First-principles data

r2SCAN+rVV10 gives C16H22N2 (P-1, No. 2) an average Bader volume of C of 9.2 Å3, an average Bader volume of H of 6.3 Å3 and an average Bader volume of N of 15.3 Å3. r2SCAN shifted to the HSE06 gap predicts that Y2CuS4 (P2_1/c, No. 14) has a refractive index at 589 nm normal to the ab plane of 2.89, an index of refraction along b at a wavelength of 589 nm of 2.99 and an index of refraction for a-polarized light (589 nm) of 3.00. r²SCAN gives CaY2O4 (Pnma, No. 62) an average Bader volume of Ca of 12.2 Å3, an average Bader volume of Y of 12.3 Å3 and an average Bader volume of O of 14.9 Å3. r²SCAN gives KBPO4F (Cc, No. 9) a C46 of -0.3 GPa. HSE06 predicts that MnTeS (R-3m, No. 166) has a theoretical band gap of 0.00 eV. r²SCAN gives Cr2FeGaN (P4/mmm) an average volume per atom of 12.1 Å^3/atom. r²SCAN predicts that SrLaGa2 (P21/m) has a closest Ga–Ga contact distance of 2.66 Å, a shortest La–Ga bond length of 3.16 Å and a shortest Sr–Ga bond length of 3.40 Å. r²SCAN gives ZrTi2B6 (P6/mmm, No. 191) a C11 of 633 GPa, a C12 of 60.2 GPa, a C13 of 111 GPa, a C33 of 450 GPa and a C44 of 251 GPa. r2SCAN+U+rVV10 predicts that RbCuMoBr6 (C2, No. 5) has a formation enthalpy of -0.94 eV per atom. r²SCAN gives ZnZr2F11 (C2/c, No. 15) an average Bader volume of Zn of 8.5 Å3, an average Bader volume of Zr of 9.7 Å3 and an average Bader volume of F of 14.7 Å3. r2SCAN+rVV10 gives Ag2PbAuCl8 (P2/m, No. 10) a formation enthalpy of -0.71 eV per atom. r2SCAN+rVV10 predicts that C9H6Cl3NO (P21/c) has an absolute value of the nuclear quadrupole coupling constant of nitrogen of 3.83 MHz and a highest NQR transition frequency for N of 2.99 MHz. r²SCAN predicts that MgTiPd2Ga2 (P-3m1) has an ε_2 at 0.5 eV excluding the intraband (Drude) term of 49, an ε_2 at 0.75 eV excluding the intraband (Drude) term of 16, an ε_2 at 1 eV excluding the intraband (Drude) term of 15, an ε_2 at 1.25 eV excluding the intraband (Drude) term of 15, an ε_2 at 1.5 eV excluding the intraband (Drude) term of 23 and an ε_2 at 2 eV excluding the intraband (Drude) term of 20. r2SCAN shifted to the HSE06 gap+SOC gives K2BiF5 (Pnma, No. 62) an index of refraction for a-polarized light (589 nm) of 1.58, an index of refraction along b at a wavelength of 589 nm of 1.61 and a refractive index at 589 nm for light polarized along c of 1.61. HSE06 predicts that CH4AgClN2S (Pbca, No. 61) has a theoretical smallest direct gap of 4.03 eV and a theoretical energy gap including spin-orbit interaction of 3.91 eV. r²SCAN predicts that LiSrCeS3 (Pnma, No. 62) has a net spin moment of 0.00 μB per atom.